r²SCAN gives CuNi2Sb (I4/mmm) a field gradient Vzz (Ni) of -0.19 ×10²¹ V/m², a field gradient's asymmetry (Ni) of 0.00, a quadrupole coupling size (Ni) of 0.728 MHz, a highest NQR line (Ni) of 0.364 MHz, a field gradient Vzz (Cu) of 0.03 ×10²¹ V/m² and a field gradient Vzz (Sb) of 0.00 ×10²¹ V/m².